Simulation summary

## delafossite AgLuO2 (R-3m)
DD-RSH-CAM with spin-orbit coupling results
theoretical band gap: 4.4 eV

## Cs2HF (P4/mmm)
DFT-HSE06 results
theoretical band gap: 4.7 eV

## LiN (Immm)
DFT-r2SCAN results
theoretical band gap: 0.0 eV

## RaLiH3 (Pm-3m)
DFT-HSE06 results
theoretical band gap: 3.4 eV

## BaAg2Ge2 (I4/mmm)
DFT-r2SCAN results
theoretical band gap: 0.0 eV

## PbMoO4 (I41/amd)
an optimally tuned hybrid with spin-orbit coupling results
theoretical band gap: 4.3 eV

## GaInTeO6 (P312)
DFT-r2SCAN results
theoretical band gap: 2.2 eV

## PdCs3H3 (P4/mmm)
DFT-HSE06 results
theoretical band gap: 1.9 eV